Q: What does ωB97M-V/SMD//B3LYP-D4 give for the second transition state in the aqueous oxidation of the Si-Si bond of Si(SiH3)2(OH)-SiH3 (a cluster model of silicon) by H2O2 (6 further explicit waters, etchant at 1 mol/L, multistep oxidation; at this point: Si-O forms, Si-Si breaks, O-O breaks and 2 H transfers)?
A: The Wiberg bond index of the Si–Si bond to the leaving group is 0.68, the partial charge on the central Si from IAO population analysis is 0.75 e and the IAO charge q(Si) of the leaving atom is 0.26 e.

Task: estimate the ωB97M-V/SMD//B3LYP-D4 result for the first transition state in the aqueous oxidation of the Si-Si bond of SiH2(SiH3)-SiH3 (a cluster model of silicon) by H2O2 (3 further explicit waters, etchant at 1 mol/L, multistep oxidation; at this point: Si-O forms and 2 H transfers).
Answer: Wiberg bond index of the Si–Si bond to the leaving group 0.97, partial charge on the central Si from IAO population analysis 0.16 e and IAO charge q(Si) of the leaving atom 0.51 e

Q: What does ωB97M-V/SMD//B3LYP-D4 give for the first intermediate in the aqueous cleavage of the Si-Si bond of SiH2(OH)-Si(GeH3)3 (a cluster model of SiGe) by HF2⁻ (3 further explicit waters, etchant at 1 mol/L, associative path; at this point: adduct)?
A: The Wiberg bond index of the Si–Si bond to the leaving group is 0.90, the partial charge on the central Si from IAO population analysis is 0.95 e, the IAO charge q(Si) of the leaving atom is -0.09 e and the Wiberg bond index (WBI) for the new Si-F bond is 0.37.

Q: What does ωB97M-V/SMD//B3LYP-D4 give for the intermediate in the aqueous oxidation of the Si-Si bond of SiH(OSiH3)2-SiH3 (a cluster model of silicon's native oxide) by peracetic acid (3 further explicit waters, etchant at 1 mol/L, multistep oxidation; at this point: adduct)?
A: The Wiberg bond index of the Si–Si bond to the leaving group is 0.88, the partial charge on the central Si from IAO population analysis is 1.21 e and the IAO charge q(Si) of the leaving atom is 0.30 e.

Task: estimate the ωB97M-V/SMD//B3LYP-D4 result for the first transition state in the aqueous oxidation of the Si-Si bond of Si(SiH3)(PH2)(OH)-SiH3 (a cluster model of silicon with phosphorus) by peracetic acid (3 further explicit waters, etchant at 1 mol/L, multistep oxidation; at this point: Si-O forms and H transfer).
Answer: Wiberg bond index of the Si–Si bond to the leaving group 0.94, partial charge on the central Si from IAO population analysis 0.72 e, IAO charge q(Si) of the leaving atom 0.34 e and Wiberg bond order of the Si–O bond being formed 0.22

Task: estimate the ωB97M-V/SMD//B3LYP-D4 result for the first transition state in the aqueous oxidation of the Si-Si bond of Si(SiH3)(CH3)(OH)-SiH3 (a cluster model of silicon with carbon) by HO2⁻ (3 further explicit waters, etchant at 1 mol/L, multistep oxidation; at this point: Si-O forms).
Answer: Wiberg bond index of the Si–Si bond to the leaving group 0.94, partial charge on the central Si from IAO population analysis 0.90 e, IAO charge q(Si) of the leaving atom 0.34 e and Wiberg bond order of the Si–O bond being formed 0.17

Q: What does ωB97M-V/SMD//B3LYP-D4 give for the intermediate in the aqueous oxidation of the Si-Si bond of SiH-Si under the dimer of a nine-atom cage cut from Si(100) and capped with H (a cluster model of silicon) by H2O2 (3 further explicit waters, etchant at 1 mol/L, multistep oxidation; at this point: with the bond whole)?
A: The Wiberg bond index of the Si–Si bond to the leaving group is 0.91, the partial charge on the central Si from IAO population analysis is -0.01 e and the IAO charge q(Si) of the leaving atom is 0.50 e.

Task: estimate the ωB97M-V/SMD//B3LYP-D4 result for the first intermediate in the aqueous cleavage of the Si-Si bond of Si(SiH3)(OH)F-SiH3 (a cluster model of silicon) by F⁻ (3 further explicit waters, etchant at 1 mol/L, associative path; at this point: adduct).
Answer: Wiberg bond index of the Si–Si bond to the leaving group 0.91, partial charge on the central Si from IAO population analysis 1.18 e and IAO charge q(Si) of the leaving atom 0.28 e

Q: What does ωB97M-V/SMD//B3LYP-D4 give for the first transition state in the aqueous cleavage of the Si-Si bond of SiH2(OH)-SiH2PH2 (a cluster model of phosphorus-doped silicon) by F⁻ (3 further explicit waters, etchant at 1 mol/L, associative path; at this point: Si-F forms)?
A: The Wiberg bond index of the Si–Si bond to the leaving group is 0.94, the partial charge on the central Si from IAO population analysis is 0.90 e, the IAO charge q(Si) of the leaving atom is 0.34 e and the Wiberg bond order of the Si–F bond being formed is 0.16.

Task: estimate the ωB97M-V/SMD//B3LYP-D4 result for the intermediate in the aqueous oxidation of the Si-Si bond of Si(SiH3)F2-SiH3 (a cluster model of silicon) by HOCl (3 further explicit waters, etchant at 1 mol/L, multistep oxidation; at this point: adduct).
Answer: Wiberg bond index of the Si–Si bond to the leaving group 0.88, partial charge on the central Si from IAO population analysis 1.16 e, IAO charge q(Si) of the leaving atom 0.32 e and Wiberg bond index (WBI) for the new Si-O bond 0.46

Task: estimate the ωB97M-V/SMD//B3LYP-D4 result for aqueous SiH-Si across the dimer of a nine-atom cage cut from Si(100) and capped with H (before any attack on the bond shown by the dash).
Answer: Wiberg bond index of the Si–Si bond to the leaving group 0.98, partial charge on the central Si from IAO population analysis 0.05 e, IAO charge q(Si) of the leaving atom 0.04 e, E_HOMO -8.945 eV and LUMO energy level (E_LUMO, potentially a diffuse state) 0.280 eV

Task: estimate the ωB97M-V/SMD//B3LYP-D4 result for the intermediate in the aqueous oxidation of the Si-Si bond of Si(SiH3)(NH2)(OH)-SiH3 (a cluster model of silicon with nitrogen) by HO2⁻ (3 further explicit waters, etchant at 1 mol/L, multistep oxidation; at this point: adduct).
Answer: Wiberg bond index of the Si–Si bond to the leaving group 0.87, partial charge on the central Si from IAO population analysis 1.06 e and IAO charge q(Si) of the leaving atom 0.28 e

Q: What does ωB97M-V/SMD//B3LYP-D4 give for the intermediate in the aqueous cleavage of the Si-Si bond of Si(OSiH3)(SiH3)2-SiH3 (a cluster model of silicon under its native oxide) by HF (3 further explicit waters, etchant at 1 mol/L, associative path; at this point: adduct)?
A: The Wiberg bond index of the Si–Si bond to the leaving group is 0.95, the partial charge on the central Si from IAO population analysis is 0.57 e, the IAO charge q(Si) of the leaving atom is 0.36 e and the Wiberg bond index (WBI) for the new Si-F bond is 0.36.

Q: What does ωB97M-V/SMD//B3LYP-D4 give for the first transition state in the aqueous cleavage of the Si-Si bond of SiH2(OH)-SiH(SiH3)2 (a cluster model of silicon) by HF (3 further explicit waters, etchant at 1 mol/L, associative path; at this point: Si-F forms and H transfer)?
A: The Wiberg bond index of the Si–Si bond to the leaving group is 0.94, the partial charge on the central Si from IAO population analysis is 0.93 e, the IAO charge q(Si) of the leaving atom is -0.02 e and the Wiberg bond order of the Si–F bond being formed is 0.19.

Task: estimate the ωB97M-V/SMD//B3LYP-D4 result for the first transition state in the aqueous oxidation of the Si-Si bond of SiH(OH)-SiH2 in the ring SiH(OH)(SiH2)3 (a cluster model of amorphous silicon) by HO2⁻ (3 further explicit waters, etchant at 1 mol/L, multistep oxidation; at this point: Si-O forms).
Answer: Wiberg bond index of the Si–Si bond to the leaving group 0.93, partial charge on the central Si from IAO population analysis 0.75 e, IAO charge q(Si) of the leaving atom 0.16 e and Wiberg bond order of the Si–O bond being formed 0.18

Q: What does ωB97M-V/SMD//B3LYP-D4 give for the intermediate in the aqueous oxidation of the Si-Si bond of SiH-Si at a corner of a ten-atom cage cut from silicon and capped with H, as on a (111) face (a cluster model of silicon) by HO2⁻ (3 further explicit waters, etchant at 1 mol/L, multistep oxidation; at this point: with the bond whole)?
A: The Wiberg bond index of the Si–Si bond to the leaving group is 0.91, the partial charge on the central Si from IAO population analysis is -0.01 e and the IAO charge q(Si) of the leaving atom is 0.58 e.

Q: What does ωB97M-V/SMD//B3LYP-D4 give for the intermediate in the aqueous cleavage of the Si-Si bond of Si(OH)3-SiH3 (a cluster model of silicon) by water (helped by HF) (3 further explicit waters, etchant at 1 mol/L, associative path; at this point: adduct)?
A: The Wiberg bond index of the Si–Si bond to the leaving group is 0.89, the partial charge on the central Si from IAO population analysis is 1.52 e and the IAO charge q(Si) of the leaving atom is 0.28 e.

Q: What does ωB97M-V/SMD//B3LYP-D4 give for the first transition state in the aqueous cleavage of the Si-Si bond of Si(SiH3)F2-SiH3 (a cluster model of silicon) by HF with HCl (3 further explicit waters, etchant at 1 mol/L, its parts already together, associative path; at this point: Si-F forms and H transfer)?
A: The Wiberg bond index of the Si–Si bond to the leaving group is 0.94, the partial charge on the central Si from IAO population analysis is 1.15 e, the IAO charge q(Si) of the leaving atom is 0.37 e and the Wiberg bond order of the Si–F bond being formed is 0.15.

Q: What does ωB97M-V/SMD//B3LYP-D4 give for the second transition state in the aqueous cleavage of the Si-Si bond of SiHF-Si on an edge of a ten-atom cage cut from silicon and capped with H, as on a (100) face (a cluster model of silicon) by HF2⁻ (3 further explicit waters, etchant at 1 mol/L, associative path; at this point: Si-F forms, Si-Si breaks and 2 H transfers)?
A: The Wiberg bond index of the Si–Si bond to the leaving group is 0.04, the partial charge on the central Si from IAO population analysis is 1.32 e, the IAO charge q(Si) of the leaving atom is -0.40 e and the Wiberg bond order of the Si–F bond being formed is 0.15.

Task: estimate the ωB97M-V/SMD//B3LYP-D4 result for the first transition state in the aqueous cleavage of the Si-Si bond of Si(SiH3)2(OH)-SiH3 (a cluster model of silicon) by NH2O⁻ (3 further explicit waters, etchant at 1 mol/L, associative path; at this point: Si-O forms and H transfer).
Answer: Wiberg bond index of the Si–Si bond to the leaving group 0.94, partial charge on the central Si from IAO population analysis 0.60 e, IAO charge q(Si) of the leaving atom 0.35 e and Wiberg bond order of the Si–O bond being formed 0.18

Q: What does ωB97M-V/SMD//B3LYP-D4 give for the first transition state in the aqueous cleavage of the Si-Si bond of Si(SiH3)F2-SiH3 (a cluster model of silicon) by two HF (3 further explicit waters, etchant at 1 mol/L, its parts already together, associative path; at this point: Si-F forms)?
A: The Wiberg bond index of the Si–Si bond to the leaving group is 0.94, the partial charge on the central Si from IAO population analysis is 1.17 e, the IAO charge q(Si) of the leaving atom is 0.35 e and the Wiberg bond order of the Si–F bond being formed is 0.17.

Task: estimate the ωB97M-V/SMD//B3LYP-D4 result for the first intermediate in the aqueous cleavage of the Si-Si bond of Si(OH)3-SiH3 (a cluster model of silicon) by water (helped by F⁻) (3 further explicit waters, etchant at 1 mol/L, associative path; at this point: adduct).
Answer: Wiberg bond index of the Si–Si bond to the leaving group 0.87, partial charge on the central Si from IAO population analysis 1.53 e and IAO charge q(Si) of the leaving atom 0.25 e

Q: What does ωB97M-V/SMD//B3LYP-D4 give for the second transition state in the aqueous oxidation of the Si-Si bond of Si(OSiH3)3-SiH3 (a cluster model of silicon under its native oxide) by HO2⁻ (3 further explicit waters, etchant at 1 mol/L, multistep oxidation; at this point: Si-O forms, Si-Si breaks, O-O breaks and H transfer)?
A: The Wiberg bond index of the Si–Si bond to the leaving group is 0.63, the partial charge on the central Si from IAO population analysis is 1.59 e and the IAO charge q(Si) of the leaving atom is 0.35 e.

Task: estimate the ωB97M-V/SMD//B3LYP-D4 result for the intermediate in the aqueous oxidation of the Si-Si bond of Si(SiH3)(OH)2-SiH3 (a cluster model of silicon) by H2O2 with F⁻ (3 further explicit waters, etchant at 1 mol/L, its parts already together, multistep oxidation; at this point: adduct).
Answer: Wiberg bond index of the Si–Si bond to the leaving group 0.87, partial charge on the central Si from IAO population analysis 1.10 e and IAO charge q(Si) of the leaving atom 0.29 e

Task: estimate the ωB97M-V/SMD//B3LYP-D4 result for the second transition state in the aqueous cleavage of the Si-Si bond of SiH3-SiH3 (a cluster model of silicon) by water (helped by NH3) (3 further explicit waters, etchant at 1 mol/L, associative path; at this point: Si-Si breaks).
Answer: Wiberg bond index of the Si–Si bond to the leaving group 0.31, partial charge on the central Si from IAO population analysis 0.89 e and IAO charge q(Si) of the leaving atom -0.20 e

Task: estimate the ωB97M-V/SMD//B3LYP-D4 result for the first intermediate in the aqueous cleavage of the Si-Si bond of SiH(GeH3)2-SiH3 (a cluster model of SiGe) by F⁻ (3 further explicit waters, etchant at 1 mol/L, associative path; at this point: adduct).
Answer: Wiberg bond index of the Si–Si bond to the leaving group 0.98, partial charge on the central Si from IAO population analysis 0.41 e, IAO charge q(Si) of the leaving atom 0.35 e and Wiberg bond index (WBI) for the new Si-F bond 0.26

Task: estimate the ωB97M-V/SMD//B3LYP-D4 result for the third transition state in the aqueous cleavage of the Si-Si bond of Si(OH)3-SiH3 (a cluster model of silicon) by water (2 further explicit waters, in pure water, associative path; at this point: Si-Si breaks).
Answer: Wiberg bond index of the Si–Si bond to the leaving group 0.13, partial charge on the central Si from IAO population analysis 1.92 e and IAO charge q(Si) of the leaving atom -0.31 e

Q: What does ωB97M-V/SMD//B3LYP-D4 give for the first transition state in the aqueous oxidation of the Si-Si bond of Si(OH)F-Si on an edge of a ten-atom cage cut from silicon and capped with H, as on a (100) face (a cluster model of silicon) by H2O2 (3 further explicit waters, etchant at 1 mol/L, multistep oxidation; at this point: Si-O forms and H transfer)?
A: The Wiberg bond index of the Si–Si bond to the leaving group is 0.89, the partial charge on the central Si from IAO population analysis is 1.15 e, the IAO charge q(Si) of the leaving atom is -0.03 e and the Wiberg bond order of the Si–O bond being formed is 0.36.

Q: What does ωB97M-V/SMD//B3LYP-D4 give for aqueous SiH(SiH3)(OH)-SiH3 (before any attack on the bond shown by the dash)?
A: The Wiberg bond index of the Si–Si bond to the leaving group is 0.96, the partial charge on the central Si from IAO population analysis is 0.70 e, the IAO charge q(Si) of the leaving atom is 0.35 e, the E_HOMO is -9.280 eV and the LUMO energy level (E_LUMO, potentially a diffuse state) is 0.769 eV.

Task: estimate the ωB97M-V/SMD//B3LYP-D4 result for the intermediate in the aqueous cleavage of the Si-Si bond of Si(OH)3-SiH3 (a cluster model of silicon) by HF (2 further explicit waters, etchant at 1 mol/L, associative path; at this point: adduct).
Answer: Wiberg bond index of the Si–Si bond to the leaving group 0.86, partial charge on the central Si from IAO population analysis 1.57 e, IAO charge q(Si) of the leaving atom 0.26 e and Wiberg bond index (WBI) for the new Si-F bond 0.44

Q: What does ωB97M-V/SMD//B3LYP-D4 give for the intermediate in the aqueous oxidation of the Si-Si bond of Si(SiH3)(OH)F-SiH3 (a cluster model of silicon) by HO2⁻ (3 further explicit waters, etchant at 1 mol/L, multistep oxidation; at this point: adduct)?
A: The Wiberg bond index of the Si–Si bond to the leaving group is 0.88, the partial charge on the central Si from IAO population analysis is 1.15 e and the IAO charge q(Si) of the leaving atom is 0.29 e.

Q: What does ωB97M-V/SMD//B3LYP-D4 give for the intermediate in the aqueous oxidation of the Si-Si bond of SiF2-Si on an edge of a ten-atom cage cut from silicon and capped with H, as on a (100) face (a cluster model of silicon) by H2O2 (3 further explicit waters, etchant at 1 mol/L, multistep oxidation; at this point: adduct)?
A: The Wiberg bond index of the Si–Si bond to the leaving group is 0.87, the partial charge on the central Si from IAO population analysis is 1.22 e, the IAO charge q(Si) of the leaving atom is -0.04 e and the Wiberg bond index (WBI) for the new Si-O bond is 0.48.